When V (Im-3m) is measured, the work function is 4.1 eV. The (111) surface plane of V (vanadium) (Im-3m) (7.7 Å thick) was studied in r²SCAN, where its work function Φ equals 3.7 eV.

Within LDA, a (010) surface slab of ZrTaC2 (~9 Å thick) is found to have a work function Φ of 3.9 eV.

Within GGA-PBEsol, the LaTiIr2Ga(100) surface (I-4m2) (4.1 Å thick) is found to have a work function Φ of 3.6 eV.

Within r²SCAN, the (0001) surface of Fe2Co2Al (R-3m) (8.3 Å film) is found to have a work function Φ of 4.1 eV.

Within GGA-PBEsol, the La2PtSe(10-10) surface (R-3m) (12.0 Å thick) is found to have a work function Φ of 3.3 eV.

Within GGA-PBEsol, the Ag2Cu2TeO6(010) surface (C2/m) (4.4 Å thick) (remark: not the ground state) is found to have a work function Φ of 5.4 eV.

Within LDA, the CsF2(001) surface (I4/mmm) (17.8 Å thick) is found to have a work function Φ of 7.3 eV.

A (100) surface slab of RuIn3 (~7 Å thick, outermost In replaced by Pb) was studied in BEEF-vdW, where its work function Φ equals 4.3 eV.

Within MS0, the Au8Ag(110) surface (I4/mmm) (18.3 Å thick) is found to have a work function Φ of 5.2 eV.

Within GGA-PBEsol, the (100) surface of Ba5Mg (C2/m) (6.8 Å film) is found to have a work function Φ of 2.5 eV.

Within GGA-PBEsol, the BaAg5Zn2(010) surface (Immm) (11.4 Å thick) is found to have a work function Φ of 3.7 eV.

Within HSE, a (010) surface slab of YPtAg (approximately 14 Å thick, indexed in the ordered unit cell, with Lu on the outermost Y sites) is found to have a work function Φ of 2.9 eV.

Within r²SCAN, the TiMo8(010) surface (C2/m) (8.8 Å thick) is found to have a work function Φ of 4.5 eV.

Within HSE, the HfRuFeGa(110) surface (F-43m) (8.6 Å thick) is found to have a work function Φ of 4.3 eV.

Within vdW-DF2, a 2D sheet of NbMo2SSe5 (Cm) (2-layer) is found to have a work function Φ of 5.7 eV.

Within rev-vdW-DF2, a 2D sheet of HfBiTe (R-3m) (4-layer) is found to have a work function Φ of 5.0 eV.

The (110) surface of Nb5Ru3 (P4/mmm) (6.7 Å film) was studied in HSE, where its work function Φ equals 4.4 eV.

The (001) surface of NbSn (Cmcm) (11.1 Å film) was studied in MS-PBEl, where its work function Φ equals 3.6 eV.

Within v2-sregTM, the NbW4Mo(110) surface (Amm2) (7.8 Å thick) is found to have a work function Φ of 4.3 eV.

the ZrNbMn2(110) surface (Fm-3m) (8.7 Å thick) was studied in LDA (remark: doubtful), where its work function Φ equals 4.2 eV.

Within TM, a 2D sheet of AgSb2Te4 (R-3m) (1-layer) is found to have a work function Φ of 4.8 eV.

Within r²SCAN+D3(BJ)-ATM, the Sc2Se(100) surface (Pnma) (7.2 Å thick) is found to have a work function Φ of 3.5 eV.

Within BEEF-vdW, the Pd5Zn4Al(110) surface (P4/mmm) (8.8 Å thick) is found to have a work function Φ of 4.9 eV.

Within MS-PBEl, a (101) surface slab of RhSn2 (~11 Å thick) is found to have a work function Φ of 4.3 eV.